crystal & symmetry & theory & theoretical min. direct gap [eV] \\
\hline
NaS & #160 & vdW-DF2 & 0.882 \\